Formula; Symmetry; System; Functional; Remark; Ionization potential (IP) [eV]
monoclinic ordered WS1.5Se0.5; Cm; sheet, layer count 2; DFT-HSE06; doubtful; 5.17